First-principles data

Ru(C6H6)(tmm) adsorbed on Ru(0001), tmm: trimethylenemethane / optB88-vdW//rev-vdW-DF2 (remark: the same calculation in rev-vdW-DF2 missed its lab check) / adsorption energy ΔE_ads (exothermic negative): -1.64 eV / formation energy referenced to solid Ru and gas-phase CH4 and H2: 10.56 eV
reaction Ir(acac)3(g) + AlCl3(g) + 12 H2(g) → IrAl(s) + 15/2 C2H4(g) + 3 HCl(g) + 6 H2O(g), acac: acetylacetonate / rev-vdW-DF2 (remark: this method missed its lab check, putting depositions too far uphill) / electronic energy change of the reaction, ΔE: 1.53 eV / ΔG at 200 °C with each gas at 1 bar: -0.63 eV / ΔG at 300 °C with each gas at 1 bar: -1.33 eV / ΔG at 400 °C with each gas at 1 bar: -1.99 eV
Si(nPr)Cl3 adsorbed on bare α-MoO3(010), coverage 0.77 per nm², intact / r2SCAN+rVV10 (remark: not checked against measurements) / adsorbate binding energy E_b (more negative = stronger binding): -0.42 eV
a 5-atom Sn cluster on bare TiN(100), lowest form found, unreacted with the surface / PBEsol (remark: the same calculation in r2SCAN+rVV10 missed its lab check; a larger cell may hold a lower, longer shape; the program warned about an electronic state) / cohesive energy per atom of the adsorbed cluster, including its bonding to the surface, vs. free atoms (positive = bound): 3.32 eV